Computed values

Crystal; Case; Theory; Remark; Cl 2p3/2 binding energy shift relative to Cl bonded to Si in gas-phase SiHCl3 (work function of the adsorbate-free surface added) [eV]
clean RuAl(110) surface; Cl atom (bonded to Al and 2 Ru of the surface) of reacted SiHCl3 (split into Cl2Si (on Ru), H (on Ru) and Cl (on Al and Ru)), coverage 1.00 per nm²; PBEsol ΔSCF on r2SCAN+rVV10 geometries; "not checked against measurements; other products may be lower"; -2.84